Computed values

PtSr4Zn3 [Pmm2]; r2SCAN; imaginary part of the dielectric constant due to interband transitions at 0.5 eV: 70; imaginary part of the dielectric constant due to interband transitions at 0.75 eV: 45; imaginary part of the dielectric constant due to interband transitions at 1 eV: 29; imaginary part of the dielectric constant due to interband transitions at 1.25 eV: 17; imaginary part of the dielectric constant due to interband transitions at 1.5 eV: 14; imaginary part of the dielectric constant due to interband transitions at 2 eV: 8.5
Sr2ZnP [Amm2]; r²SCAN+rVV10; imaginary part of the dielectric constant due to interband transitions at 0.5 eV: 4.1; imaginary part of the dielectric constant due to interband transitions at 0.75 eV: 4.7; imaginary part of the dielectric constant due to interband transitions at 1 eV: 5.3; imaginary part of the dielectric constant due to interband transitions at 1.25 eV: 3.8; imaginary part of the dielectric constant due to interband transitions at 1.5 eV: 4.5; imaginary part of the dielectric constant due to interband transitions at 2 eV: 9.3
BaPd2Si [Pmmn]; r2SCAN; imaginary part of the dielectric constant due to interband transitions at 3 eV: 6.6; imaginary part of the dielectric constant due to interband transitions at 5 eV: 5.5
SrCaY2Te4 [P2/m]; r²SCAN+rVV10; imaginary part of the dielectric constant due to interband transitions at 0.5 eV: 0.46; imaginary part of the dielectric constant due to interband transitions at 0.75 eV: 0.66; imaginary part of the dielectric constant due to interband transitions at 1 eV: 7.6; imaginary part of the dielectric constant due to interband transitions at 1.25 eV: 2.8; imaginary part of the dielectric constant due to interband transitions at 1.5 eV: 1.8; imaginary part of the dielectric constant due to interband transitions at 2 eV: 1.6